DFT results

Formula & Space group & Theory & Result \\
\hline
CaLaPdCu & Amm2 & MACE-MPA-0 (machine-learned potential) & modulus of rigidity (Hill average) 18.70 GPa; Hill Young's modulus E_H 49.22 GPa; isotropic Poisson ratio (VRH) 0.316; v_L (polycrystal) 3.461 km s⁻¹; transverse acoustic velocity v_T in polycrystalline form 1.794 km s⁻¹; Debye temperature (elastic) 204.6 K \\
Cu8Al & I4/mmm & PET-OMat-S (machine-learned potential) & modulus of rigidity (Hill average) 49.48 GPa; Hill Young's modulus E_H 132.5 GPa; single-crystal elastic constant C11 225.1 GPa; single-crystal elastic constant C12 67.63 GPa; single-crystal elastic constant C13 119.9 GPa; single-crystal elastic constant C33 170.2 GPa \\
MgHgZn2S4 & R3m & MACE-MPA-0 (machine-learned potential) & modulus of rigidity (Hill average) 22.90 GPa; Hill Young's modulus E_H 60.81 GPa; single-crystal elastic constant C11 93.75 GPa; single-crystal elastic constant C12 41.65 GPa; single-crystal elastic constant C13 37.20 GPa; single-crystal elastic constant C33 109.9 GPa \\
Y3AgZn3Si2 & P-62m & PET-OMat-S (machine-learned potential) & modulus of rigidity (Hill average) 49.97 GPa; Hill Young's modulus E_H 124.5 GPa; single-crystal elastic constant C11 131.8 GPa; single-crystal elastic constant C12 38.86 GPa; single-crystal elastic constant C13 64.89 GPa; single-crystal elastic constant C33 139.6 GPa \\